Simulation summary

DFT (PBEsol) predicts that zinc blende MgSe (ε_biax = -0.75% in the (110) plane) has a strain energy per atom of 0.711 meV atom⁻¹ and a half-trace of the in-plane stress tensor (compression negative) of -0.551 GPa. HSE06 hybrid DFT predicts that HfZrMn4 (space group F-43m) ([110] axis strained uniaxially by +1%) (remark: doubtful) has a strain energy per atom of 0.985 meV atom⁻¹ and a σ (uniaxial, tension positive) of 1.684 GPa.